Simulation summary

(2×1)-reconstructed Si(100) carrying one H on every dimer atom and 2.5 adsorbed HCl/nm², removal of one surface atom as SiHCl2(g), A = 1.18 nm² per surface cell | HSE06//r²SCAN+rVV10 (remark: not checked against measurements; a rebuilt layer, which a real surface needn't reach; an upper bound) | E<sub>rem</sub>, lowest value among the sites found, any ligands sourced from the surface: 2.85 eV
Cl-adsorbed Cu(110) (θ = 8.4 Cl/nm², initially adsorbate-free surface), removal of one surface atom as Cu(g), A = 0.72 nm² per surface cell | r²SCAN+rVV10 (remark: not checked against measurements; an upper bound) | E<sub>rem</sub>, lowest value among the sites found, any ligands sourced from the surface: 4.26 eV
Si0.5Ge0.5(100), with OH on each dimer's Si and H on its Ge, on alternate sides of the row, removal of one surface atom as GeH(g), A = 1.23 nm² per surface cell | r²SCAN+rVV10 (remark: not checked against measurements; an upper bound; one random arrangement of the alloy) | E<sub>rem</sub>, lowest value among the sites found, any ligands sourced from the surface: 5.80 eV